Simulation summary

Q: What does DFT-PBEsol give for LaLuAl2O6 (Fm-3m)?
A: The hole effective mass (harmonic mean over directions) is 0.766 mₑ.

Q: What does DFT-PBE give for CuO (Fm3̄m) (under an applied pressure of 4 GPa)?
A: The Fermi-level density of states is 0.739 states/eV per atom and the Fermi-surface average of v_F is 4.621 10⁵ m/s.

Q: What does DFT-PBE give for Ag₂CdGeSe₄ (I4̄2m) (remark: without LO-TO splitting)?
A: The highest Γ-point phonon frequency is 249 cm^-1.

Q: What does PW91 give for ZrHg₃ (Pm3̄m)?
A: The calculated E_g is 0.0 eV.
Measurements on it find a band gap of 0 eV (a metal, no gap).

Task: estimate the DFT-PBEsol result for ScTaC₂ (Fd3̄m).
Answer: volumetric mass density 9.076 g/cm^3, average nearest-neighbor distance ⟨d_NN⟩ 2.232 Å and a-axis length 9.011 Å

Q: What does PET-OMAD-S (machine-learned potential) give for a sheet of AsSbSeTe₂?
A: The frequency of the lowest Γ-point optical mode (negative values denote imaginary frequencies) is 42.42 cm^-1.

Q: What does rev-vdW-DF2 give for BiCoS3 (P4mm)?
A: The calculated E_g is 0.0 eV.

Q: What does r²SCAN+rVV10 give for TaNbW₂S₈ (P6̄m2) (remark: doubtful: it includes the strain energy of another functional's geometry)?
A: The E_f is -1.1 eV per atom.

Task: estimate the DFT-PBE result for Cd₃GaC (Pm3̄m).
Answer: E_f 0.7 eV per atom

Q: What does DFT-PBEsol give for a sheet of PbSe (+4.8% biaxial strain in its plane) (remark: without LO-TO splitting)?
A: The highest Γ-point phonon frequency is 186 cm^-1.

Task: estimate the DFT-PBE result for Fe₂Pt₂PdNi (Cm).
Answer: calculated E_g 0.0 eV

Q: What does LDA (VWN) give for cubic TbH₂ ((111) in-plane biaxial strain of -0.75%) (remark: not the ground state)?
A: The net spin moment is 2.0 Bohr magnetons per atom.

Q: What does DFT-HSE06 give for AlB₃P₄ (Amm2)?
A: The calculated direct gap E_g,dir is 1.220 eV.

Q: What does DFT-PBE give for CoCuAl2 (P-6m2)?
A: The density of states within about 0.2 eV of the Fermi energy is 0.479 states/eV per atom, the spin polarization near the Fermi level is -8.17 %, the maximum spin magnetic moment on a single atom is 0.776 μB, the orientationally averaged unscreened plasma frequency is 5.314 eV, the basal-plane Drude plasma energy ħω_p is 4.420 eV and the Drude ħω_p (c-axis component) is 6.755 eV.

Q: What does DFT (LDA) give for SnTiMoTe₆ (Cm) ((001)-plane biaxial strain: +1%, cell clamped out of plane)?
A: The density of states within about 0.2 eV of the Fermi energy is 0.526 states/eV per atom.

Task: estimate the DFT-HSE06 result for PbBi₂TiO₆ (R32) (under an applied pressure of 6 GPa).
Answer: calculated E_g 1.7 eV